DFT results

We ran r²SCAN on Li₄BaAl (Cmcm, orthorhombic) and found that its maximum zone-center phonon frequency without the nonanalytic correction is 332 cm^-1, its wavenumber of the softest optical phonon is 52 cm^-1 and its vibrational frequency of barium moving in phase with its own copies is 65 cm^-1.